NiAl in R-3m (+1.6% biaxial strain in the (0001) plane) was studied in DFT-LDA, where its density of states within about 0.2 eV of the Fermi level equals 0.367 states/eV per atom, its mean Fermi velocity equals 6.855 10⁵ m/s, its energy relative to the unstrained cell equals 5.535 meV/atom and its mean in-plane stress, positive in tension equals 4.634 GPa.
Within r2SCAN meta-GGA, Sb$_2$GaAs$_3$ in I$\bar{4}$m2, tetragonal is found to have a density of states within about 0.2 eV of the Fermi level of 0.267 states/eV per atom.
VNbCO in R3m, rhombohedral was studied in r2SCAN meta-GGA, where its density of states within about 0.2 eV of the Fermi level equals 0.443 states/eV per atom and its mean Fermi velocity equals 4.548 10⁵ m/s.
Within DFT-LDA, HfZr in P-6m2 (-1% biaxial strain in the (0001) plane) is found to have a density of states within about 0.2 eV of the Fermi level of 0.924 states/eV per atom, a mean Fermi velocity of 3.042 10⁵ m/s, an energy relative to the unstrained cell of 2.227 meV/atom and a mean in-plane stress, positive in tension of -1.936 GPa.
TaWO$_4$ in P$\bar{6}$m2, hexagonal ((0001) biaxial strain, ε = -0.75%) was studied in rVV10, where its density of states within about 0.2 eV of the Fermi level equals 0.505 states/eV per atom and its mean in-plane stress, positive in tension equals -4.596 GPa.
Within LDA (VWN)+SOC, a two-dimensional structure of PbGa$_2$Te$_4$ is found to have a density of states within about 0.2 eV of the Fermi level of 0.274 states/eV per atom.
ordered Ga$_{0.5}$Al$_{0.5}$ in R$\bar{3}$m, rhombohedral was studied in DFT-LDA, where its density of states within about 0.2 eV of the Fermi level equals 0.401 states/eV per atom and its mean Fermi velocity equals 14.23 10⁵ m/s.
PtNiGe$_2$ in Pmc2$_1$, orthorhombic was studied in DFT (PBE), where its density of states within about 0.2 eV of the Fermi level equals 0.325 states/eV per atom.
HfCrSb$_2$ in P$\bar{3}$m1, trigonal (at the lattice parameters of TiCrSb$_2$) was studied in DFT (PBE), where its density of states within about 0.2 eV of the Fermi level equals 0.466 states/eV per atom, its mean Fermi velocity equals 2.971 10⁵ m/s, its spin polarisation near the Fermi level equals -0.62 % and its largest spin moment on one atom equals 2.180 μB.
Within DFT (PBE), HfV$_3$Si$_4$ in Pmm2, orthorhombic is found to have a density of states within about 0.2 eV of the Fermi level of 0.615 states/eV per atom.
Within DFT (PBE), LaCu$_2$Si$_2$ in I4/mmm, tetragonal (uniaxially strained by +4.5% along [110], zero transverse strain) is found to have a density of states within about 0.2 eV of the Fermi level of 0.304 states/eV per atom.
AlB2-type tantalum diboride was studied in r2SCAN meta-GGA, where its density of states within about 0.2 eV of the Fermi level equals 0.322 states/eV per atom and its mean Fermi velocity equals 9.113 10⁵ m/s.
Within PBE+D3(BJ), YNbSe$_2$Te$_2$ in P$\bar{6}$m2, hexagonal is found to have a density of states within about 0.2 eV of the Fermi level of 0.963 states/eV per atom.
LaCu2 in P6/mmm (at 3 GPa) was studied in WC, where its density of states within about 0.2 eV of the Fermi level equals 0.605 states/eV per atom and its mean Fermi velocity equals 5.305 10⁵ m/s.
palladium was studied in DFT (PBE), where its density of states within about 0.2 eV of the Fermi level equals 2.245 states/eV per atom, its mean Fermi velocity equals 2.748 10⁵ m/s, its shear modulus (Hill average) equals 42.83 GPa, its Young's modulus (Hill average) equals 118.5 GPa, its elastic constant C11 equals 200.8 GPa and its elastic constant C12 equals 153.1 GPa. Experiment gives it a shear modulus of 48 GPa (polycrystal, 298 K), a Young's modulus of 121 GPa (isotropic mean value), a C11 of 227.1 GPa (single crystal, 300 K) and a C12 of 175.2 GPa (280 K).
Within WC, CuZr in R$\bar{3}$m, rhombohedral is found to have a density of states within about 0.2 eV of the Fermi level of 1.046 states/eV per atom and a mean Fermi velocity of 3.967 10⁵ m/s.